Calculated properties

At the PBEsol level, a La_Ca center in Ca-Rh-In-Ga compound Ca2Rh4InGa3 in C222 (1 in 6) shows an electronic DOS in a window of about ±0.4 eV centered on the Fermi energy of 0.427 states/eV per atom.